{"formula": "cubic Cu", "sg": "Fm-3m, No. 225", "case": "lead as a solute on the (111) face, surface: unreconstructed (557), step type: A, terrace width: 12.4 Å, step length per Pb: 7.6 Å, site: step-attached adatom", "xc": "DFT (PBEsol)", "height above the unrelaxed step edge [Å]": 0.24, "offset from the unrelaxed step edge towards the lower terrace [Å]": 2.34, "shortest Pb-Cu distance [Å]": 2.69}